First-principles data

At the transition-state theory on RPBE//r2SCAN+rVV10 level, the reaction O-WF5* + HCOOH → O-WF4(O2CH)* + HF (co-reactant's ligand exchange; following O-H* + WF6 → O-WF5* + HF; the grafted W is bonded to one O of the surface) on (101)-oriented alpha-cristobalite SiO2 with a silanol number of 4.9 OH/nm2 (all single silanols) (slab area 1.63 nm² per cell) (remark: r2SCAN+rVV10 missed its lab check on barriers; a higher saddle may lie on the way) shows a log10 of the first-order rate constant in s⁻¹ for barrier crossing from the adsorbed state at 300 °C of 0.4 and a log10 of the first-order rate constant in s⁻¹ for barrier crossing from the adsorbed state at 400 °C of 2.1.